Relaxed structures from a DFT study of a P vacancy near the interface of Al2O3 on In-terminated InP(001)

They can include metastable forms and reference structures, such as a clean host or a free molecule. Learned potentials proposed many of the starting structures, and made any amorphous part.

A periodic cell (Al116H4In112O196P95, charge -1), relaxed in HSE06:
523
Lattice="11.8136 11.8136 0 -11.8136 11.8136 0 0.3338 0.4991 31.6408" pbc="T T T"
In -5.39 5.699 0.028
In -5.397 17.523 0.006
O -3.968 10.805 0.117
O 7.853 10.816 0.1
In -11.314 11.946 0.083
In 0.512 11.934 0.075
In -2.844 14.867 0.144
In -2.842 3.059 0.163
In 2.736 3.321 0.25
In -0.319 6.29 0.178
In 2.743 15.12 0.234
In -0.333 18.12 0.172
In -5.757 11.836 0.447
In 6.056 11.84 0.426
In -2.91 9.205 0.895
In 8.9 9.217 0.89
In -8.899 9.091 0.991
In 2.927 9.08 0.966
P 4.503 4.752 1.568
P 4.5 16.552 1.568
P -1.542 4.647 1.709
P -4.411 13.585 1.702
P 7.398 13.579 1.703
P -1.543 16.46 1.691
P 1.521 1.713 1.829
P 1.352 7.419 1.845
P -4.515 7.472 1.782
P 7.298 7.477 1.765
P 1.529 13.518 1.82
P 1.34 19.231 1.846
P -1.195 10.759 1.852
P 10.612 10.765 1.857
P 4.53 10.627 2.031
P -7.289 10.631 2.051
In -5.931 15.08 3.147
In -0.017 3.192 3.199
In 3.043 6.075 3.228
In -2.861 12.11 3.199
In 8.943 12.109 3.207
In -0.012 15.006 3.176
In 5.879 15.071 3.152
In -2.986 17.9 3.249
In 3.036 17.88 3.218
In -2.985 6.085 3.268
In 0.026 9.108 3.316
In 0.016 20.921 3.316
In -5.86 8.981 3.37
In 5.957 8.983 3.359
In -8.865 12.138 3.392
In 2.956 12.132 3.381
P -4.459 4.632 4.742
P 1.518 4.625 4.688
P -1.475 7.584 4.716
P -4.339 10.57 4.676
P 7.472 10.564 4.684
P -7.304 13.595 4.74
P -1.466 13.59 4.737
P 4.51 13.584 4.743
P 1.513 16.432 4.681
P -4.454 16.456 4.735
P -1.483 19.394 4.711
P -1.476 1.766 4.751
P -7.424 7.577 4.776
P 4.403 7.587 4.781
P -10.297 10.558 4.792
P 1.529 10.559 4.79
In -0.006 0.244 6.201
In -2.963 3.193 6.234
In 2.976 3.19 6.219
In -5.909 6.115 6.225
In 0.043 6.125 6.171
In 5.92 6.126 6.229
In -2.917 9.091 6.196
In 8.893 9.081 6.204
In -5.843 12.04 6.163
In 5.967 12.031 6.173
In 0.007 12.072 6.187
In -2.949 15.02 6.219
In 2.971 14.998 6.212
In 0.036 17.933 6.162
In -8.85 9.085 6.264
In 2.979 9.097 6.271
P 1.489 1.708 7.673
P -1.455 4.673 7.665
P 4.439 4.664 7.698
P -4.43 7.63 7.653
P 1.483 7.606 7.688
P 7.4 7.623 7.682
P -7.342 10.582 7.657
P -1.458 10.586 7.66
P 4.481 10.584 7.688
P 10.35 10.562 7.682
P -4.402 13.519 7.676
P 1.499 13.52 7.681
P 7.397 13.502 7.699
P -1.454 16.495 7.674
P 4.429 16.464 7.701
P 1.469 19.406 7.69
In -2.947 6.155 9.121
In -5.898 9.099 9.148
In 0.006 9.111 9.137
In -8.846 12.033 9.133
In -5.875 15.005 9.148
In 0.016 15.006 9.148
In 0.012 3.189 9.152
In 2.959 6.132 9.167
In 5.926 9.089 9.177
In -2.926 12.05 9.155
In 2.976 12.043 9.165
In 8.876 12.027 9.174
In 5.907 14.982 9.168
In 2.952 17.938 9.166
In -2.93 17.967 9.165
In -0.009 20.887 9.165
P 1.462 4.684 10.627
P -1.495 7.649 10.584
P 4.451 7.594 10.635
P -4.427 10.582 10.607
P 1.475 10.575 10.625
P -7.355 13.511 10.581
P -1.449 13.529 10.625
P 10.353 13.516 10.625
P -4.417 16.498 10.635
P 1.479 16.475 10.649
P 7.389 16.494 10.595
P 4.439 19.419 10.613
P 1.467 22.383 10.607
P 7.406 10.55 10.658
P 4.446 13.508 10.657
P -1.465 19.419 10.676
In 2.979 3.17 12.026
In -0.043 6.188 12.08
In 2.918 9.038 12.075
In -2.969 9.1 12.081
In 5.945 12.041 12.138
In 11.809 12.03 12.124
In -5.868 12.083 12.089
In 0.009 12.052 12.133
In -2.918 15.024 12.088
In 2.95 14.985 12.116
In 8.877 15.029 12.068
In 5.926 17.959 12.105
In 2.929 20.882 12.055
In 5.918 6.141 12.16
In 8.85 9.066 12.159
In 0.016 17.937 12.16
P 1.464 1.775 13.512
P -1.512 4.711 13.546
P 4.422 10.499 13.497
P -7.408 10.573 13.462
P 4.398 4.629 13.559
P -4.409 7.616 13.576
P 1.413 7.642 13.586
P -1.543 10.602 13.551
P 10.32 10.557 13.615
P 1.482 13.537 13.618
P -4.398 13.585 13.559
P 7.433 13.572 13.558
P -1.434 16.425 13.635
P 4.454 16.453 13.566
P 1.494 19.441 13.616
P 7.434 7.559 13.675
In 2.487 5.705 14.924
In -5.888 9.185 14.939
In -8.849 12.094 14.888
In 0.25 3.533 14.993
In -0.198 9.037 15.046
In 5.846 9.059 15.034
In 2.979 11.969 14.975
In -5.909 15.021 15.044
In 2.976 17.909 15.038
In -2.902 6.178 15.119
In -2.941 12.121 15.07
In 8.945 12.171 15.073
In 5.913 14.979 15.067
In -0.063 20.85 15.102
In -0.007 14.952 15.188
In -2.881 17.859 15.168
P 4.364 7.341 16.37
P 1.361 10.589 16.388
P 7.253 10.757 16.418
P 4.635 13.24 16.437
P -7.239 13.331 16.427
P 4.58 19.388 16.416
P 1.375 22.571 16.369
P -1.299 1.861 16.527
P -4.621 10.797 16.454
P -4.41 16.375 16.637
P 7.423 16.402 16.585
P 1.555 16.464 16.586
P -1.383 7.498 16.668
P -1.4 13.387 16.685
P -1.32 19.243 16.707
In 2.942 20.932 17.407
In -3.073 9.111 17.483
In 8.792 9.092 17.463
In 2.863 8.938 17.559
In 3.034 14.682 17.653
In -8.71 14.818 17.731
In -5.511 6.407 17.936
In 6.235 6.453 17.907
In 0.277 0.54 18.107
In -2.989 14.757 18.138
In 8.854 14.824 18.115
In 0.397 12.101 18.21
In 1.935 5.484 18.321
O 1.49 19.746 18.348
O 1.45 7.503 18.389
In -5.796 12.16 18.449
In 0.501 17.948 18.446
O 7.251 8.11 18.537
In 6.081 12.127 18.456
O -4.577 8.092 18.581
O 1.529 2.05 18.792
O 1.49 13.775 18.785
O 7.801 13.213 19.119
O 4.402 15.112 19.148
O 2.939 10.085 19.184
O -4.078 13.198 19.154
O -7.263 15.078 19.231
H -2.283 4.023 19.333
O -9.116 10.11 19.287
O 8.695 10.17 19.303
H -2.252 15.82 19.285
O -3.251 10.191 19.355
O 3.324 17.77 19.677
Al 1.338 20.794 19.734
O 3.477 5.938 19.766
O -6.21 10.223 19.819
O 5.773 10.312 19.848
O -7.496 12.468 19.772
O 4.367 12.489 19.756
Al 0.823 8.19 19.855
Al -4.726 9.261 19.905
Al 7.198 9.274 19.888
O 0.663 16.362 19.901
O 6.019 17.621 19.949
O 0.813 4.592 19.957
O -0.623 9.167 19.981
O 11.521 11.801 20.027
Al 4.55 16.609 19.993
O -5.688 17.631 19.963
O -0.345 21.155 20.03
O -0.299 11.65 20.107
Al -7.085 16.568 20.077
Al 1.101 14.686 20.232
Al 1.153 2.888 20.286
Al -1.791 10.598 20.309
Al 10.128 10.625 20.293
Al -7.851 10.814 20.32
Al 4.047 10.81 20.27
O -0.101 18.727 20.614
Al 4.374 14.022 20.734
Al -7.412 13.992 20.789
O -0.045 7.017 20.904
Al 7.962 13.231 20.932
O -0.393 2.464 21.023
O 2.22 8.265 21.012
Al -3.869 13.192 20.963
O -0.418 14.213 21.008
O 6.249 13.991 21.11
O 2.252 20.116 21.1
Al 3.13 6.813 21.232
O -5.563 13.949 21.179
O 2.569 14.713 21.226
Al 3.039 18.583 21.151
O 2.637 2.897 21.26
O -2.307 12.243 21.313
O 9.528 12.249 21.312
Al 0.459 5.472 21.422
O -4.717 8.211 21.392
O 7.202 8.207 21.354
Al 0.405 17.271 21.379
Al -5.666 6.68 21.521
Al 6.255 6.697 21.535
Al -0.84 20.129 21.496
Al -0.994 8.381 21.645
O 4.722 15.805 21.581
O -2.238 21.343 21.59
O -2.354 9.622 21.708
Al 11.367 12.58 21.748
O -3.293 14.836 21.716
O 8.527 14.862 21.699
O -7.026 15.8 21.661
Al -0.454 12.529 21.755
O 3.186 10.623 21.942
O -8.671 10.627 21.978
Al -1.568 3.243 22.138
O 7.312 11.972 22.139
Al -1.563 15.017 22.135
Al 6.681 15.47 22.112
O 2.063 17.426 22.137
O 4.494 18.688 22.142
O 2.144 5.623 22.157
O 4.598 6.902 22.153
O -4.522 11.912 22.154
Al -5.089 15.444 22.173
O 4.267 12.969 22.341
O -0.923 4.888 22.385
O -7.539 12.928 22.374
O -0.929 16.665 22.385
Al 2.12 9.256 22.518
O -10.591 12.715 22.538
O 1.213 12.671 22.54
O 6.887 17.238 22.544
Al 3.075 4.049 22.621
Al 3.031 15.852 22.588
O -4.877 17.225 22.565
O -1.954 19.181 22.631
Al 2.138 21.045 22.62
O -2.077 7.396 22.686
Al -3.477 8.581 22.731
O 0.298 9.102 22.672
Al -3.334 20.374 22.668
O 0.328 20.835 22.698
Al -5.863 12.842 22.838
Al 5.944 12.877 22.795
Al -2.877 11.456 22.996
Al 8.948 11.519 22.99
Al -8.987 12.105 23.007
Al 2.843 12.1 22.971
O -0.995 11.46 23.215
O 10.848 11.455 23.176
O -0.863 2.327 23.478
O -0.864 14.121 23.482
Al -1.619 6.005 23.642
O -5.327 14.451 23.613
O 6.485 14.477 23.56
Al -1.597 17.803 23.635
O 2.846 8.076 23.7
O 1.589 3.715 23.765
O 8.538 9.977 23.841
O 1.579 15.5 23.767
O 2.855 19.895 23.787
Al 0.987 2.03 23.95
O 4.127 4.737 23.91
O -3.353 9.97 23.92
Al 0.991 13.813 23.943
O 4.104 16.537 23.866
Al 3.8 6.551 24.003
Al -0.037 10.254 23.998
Al 3.765 18.344 23.966
O -4.221 19.52 24.009
Al -0.064 22.023 23.969
O -4.305 7.695 24.072
Al -4.629 5.988 24.244
O 1.788 10.327 24.199
O -3.013 12.881 24.159
O 8.814 12.911 24.158
O 1.769 22.135 24.229
Al -4.612 17.832 24.259
O -2.931 5.184 24.45
O -9.062 13.024 24.55
O 2.758 13.017 24.525
O -2.912 17.008 24.47
O -0.146 6.352 24.583
O -5.69 12.211 24.611
O 6.131 12.241 24.576
O -0.136 18.14 24.598
Al -4.501 13.501 24.82
Al 7.307 13.541 24.778
Al 1.145 5.104 24.859
O 5.299 6.86 24.866
Al 1.138 16.878 24.865
O 5.238 18.609 24.895
Al -1.566 13.438 25.105
Al 10.249 13.471 25.118
Al 2.38 8.945 25.177
Al 2.366 20.767 25.246
Al -3.698 8.942 25.336
Al 8.157 8.965 25.277
O 0.219 1.429 25.422
O 2.57 5.97 25.377
O -0.843 9.573 25.412
O 0.217 13.198 25.411
Al -6.791 16.324 25.402
Al 4.979 16.404 25.398
O -5.064 16.573 25.426
O 6.73 16.567 25.426
O 2.569 17.733 25.387
O -0.839 21.38 25.41
O -5.505 9.552 25.637
O 6.348 9.581 25.588
O -2.407 7.592 25.767
O -2.397 19.411 25.761
Al -3.352 4.131 25.915
Al -0.486 7.771 25.864
Al -3.337 15.933 25.911
Al -0.485 19.565 25.866
O -1.646 3.335 25.998
Al 3.654 13.218 26.045
O -1.647 15.119 25.997
Al -6.449 8.136 26.07
Al 5.395 8.18 26.051
Al -5.768 11.232 26.091
Al 6.06 11.259 26.053
Al -8.162 13.196 26.071
O -7.234 14.755 26.15
O 4.553 14.8 26.133
O 7.793 14.303 26.23
O 1.225 8.313 26.33
O 3.703 8.753 26.305
O -4.026 14.299 26.253
O 1.011 4.294 26.445
O 1.209 20.116 26.376
O 3.69 20.552 26.367
O -2.122 12.277 26.517
O 9.708 12.292 26.509
O 0.999 16.081 26.459
O 4.551 11.838 26.735
O -7.277 11.817 26.768
O -3.254 9.719 26.924
O 8.575 9.735 26.885
Al -1.577 10.518 26.891
Al 10.25 10.524 26.88
Al 0.72 0.981 27.006
O 4.471 5.312 26.996
Al 0.723 12.783 27.002
O 4.457 17.145 27.037
Al 2.592 5.096 27.134
Al 2.578 16.892 27.145
Al -0.421 3.602 27.247
Al -2.505 6.649 27.249
O -0.739 6.552 27.201
O 6.553 7.46 27.241
O -0.749 18.347 27.203
Al -2.512 18.46 27.236
O 0.226 22.993 27.246
O -5.285 7.448 27.272
O 0.216 11.172 27.25
O 2.362 13.249 27.3
O -9.454 13.253 27.318
Al -0.436 15.397 27.254
O -3.2 5.059 27.449
O -4.913 12.088 27.436
O 6.911 12.092 27.415
O -3.193 16.864 27.448
Al -3.421 13.106 27.613
Al 8.396 13.112 27.595
Al 2.577 8.1 27.697
Al 2.566 19.897 27.749
Al -7.039 15.458 27.902
Al 4.773 15.462 27.891
O -0.295 2.008 28.055
O 1.911 6.443 28.092
O -0.297 13.802 28.056
O 1.899 18.236 28.111
Al 5.535 6.328 28.244
Al 7.655 8.871 28.24
Al -4.166 8.853 28.281
Al 5.518 18.137 28.287
O 3.037 3.804 28.365
O -1.013 9.419 28.425
O 3.033 15.603 28.373
O -1.016 21.248 28.423
O 4.145 7.564 28.482
Al 5.362 12.186 28.524
O 4.126 19.369 28.549
Al 0.263 6.149 28.557
O 6.09 9.681 28.628
Al -6.459 12.188 28.553
O 4.855 13.897 28.629
O -5.684 16.444 28.632
O 6.125 16.44 28.649
Al 0.246 17.945 28.562
O -2.984 7.47 28.678
O -5.716 9.676 28.682
O -6.964 13.901 28.654
O 8.529 14.506 28.75
O -2.987 19.295 28.658
O -0.145 4.445 28.82
O 1.988 9.529 28.823
Al 0.392 10.365 28.775
O -3.285 14.501 28.768
O -0.162 16.242 28.829
Al 0.389 22.191 28.779
Al -8.782 13.745 28.949
Al 3.037 13.737 28.931
Al -3.961 16.076 28.913
Al 7.851 16.077 28.918
O 1.977 21.345 28.853
O -2.631 12.14 29.07
O 9.188 12.151 29.056
O 3.67 11.945 29.321
O -8.153 11.953 29.347
Al -1.167 13.031 29.428
Al 10.643 13.051 29.424
Al 5.155 8.55 29.544
Al -6.664 8.548 29.587
Al -1.806 8.398 29.686
O 8.472 9.556 29.747
Al -1.815 20.22 29.671
O -0.335 7.116 29.82
O -3.329 9.546 29.775
O -0.352 18.925 29.815
O 6.064 7.073 29.93
Al 3.011 10.5 29.943
O -0.038 11.704 29.908
O -0.038 23.538 29.905
O -5.744 7.074 29.961
Al -8.812 10.506 29.969
Al -3.809 11.203 29.997
Al 8.012 11.214 29.981
O -5.398 12.043 30.038
O 6.417 12.039 30.017
O 1.715 13.954 30.141
O 1.711 2.161 30.151
Al 0.547 3.503 30.183
Al 0.552 15.299 30.181
O -3.728 4.826 30.635
O -3.732 16.644 30.627
O -0.934 2.508 30.725
O -7.674 9.372 30.719
O 4.147 9.359 30.688
O -0.928 14.302 30.728
H 4.26 14.823 30.873
H -7.57 14.852 30.869
O 1.259 4.741 31.214
O 1.268 16.536 31.209
O -1.46 8.418 31.442
O -9.722 10.84 31.427
O 2.103 10.828 31.405
O -1.463 20.254 31.425
